Calculated properties

Task: estimate the r2SCAN result for MgAg4 (#71).
Answer: Bader volume averaged over Mg sites 6.3 Å³ and Bader volume averaged over Ag sites 20.3 Å³